Simulation summary

Si dangling bond back-bonded to two N and one O near the Si₂N₂O/Si(001) interface, 3.5 Å into the amorphous Si2N2O from interface 1, total charge 0, reaction: Si• + H2 → Si-H + H; HISS (remark: one path at one site in one model; not checked against measurements); initial-state energy relative to the isolated neutral dangling bond and gas-phase H₂: 0.62 eV; saddle-point energy relative to the neutral dangling bond and H₂ at infinite separation: 0.86 eV; energy of the reaction-path end point relative to the neutral dangling bond and H₂ at infinite separation: 0.71 eV; reaction energy from isolated reactants to isolated products: 0.36 eV